DFT results

| Crystal | Space group | Theory | Specific surface energy [J/m^2] |
|---|---|---|---|
| orthorhombic InGaSb2(210) surface | Pna2_1 | r²SCAN | 0.4 |